Simulation summary

Ta8InSn (R-3m) by r2SCAN meta-GGA → formation energy 0.07 eV atom⁻¹
SbSi3Te6 (R-3) by HSE06+D3 → formation energy -0.07 eV atom⁻¹
In5AsP4 (Cmc2_1) by r2SCAN+rVV10 → formation energy -0.35 eV atom⁻¹
Pb3Hf2S7 (Pnma) by r2SCAN+rVV10 → formation energy -1.20 eV atom⁻¹
Sc8O7 (R-3m) by r2SCAN meta-GGA → formation energy -2.91 eV atom⁻¹
LuHf2Be2Ge2 (Immm) by r2SCAN meta-GGA → formation energy -0.63 eV atom⁻¹
Ba2CuGa3 (P-6m2) by r2SCAN+rVV10 → formation energy -0.40 eV atom⁻¹
BiCd2BF4 (I-4) by HSE06 hybrid DFT → formation energy -1.97 eV atom⁻¹
Fe2AlS4 (Fd-3m) by r2SCAN meta-GGA → formation energy -0.73 eV atom⁻¹
Ta2Nb2V7Ge (P-3m1) by r2SCAN meta-GGA → formation energy -0.18 eV atom⁻¹
CuSnF6 (P-1) by r2SCAN+U → formation energy -2.41 eV atom⁻¹
HgWSe2 (P-6m2) by HSE06+D3 → formation energy -0.44 eV atom⁻¹